Calculated properties

Crystal & Symmetry & Method & Remark & Energy of mixing from BaSrAg2Sb2 and BaSrAg2As2 in the P-3m1 structure [meV/atom] \\
\hline
Ag4AsBa2Sb3Sr2 & Cm & DFT (PBEsol) & doubtful: it relaxed to a cell whose proportions differ from the given one's by over 8% & 8.246 \\